Calculations on Mg2CdZnS4 (space group Amm2) with DFT-r2SCAN (remark: without LO-TO splitting) yield an ω_max(Γ) of 362 1/cm. Calculations on La3GaO (space group Pm-3m) with DFT (LDA) (remark: without LO-TO splitting) yield an ω_max(Γ) of 404 1/cm.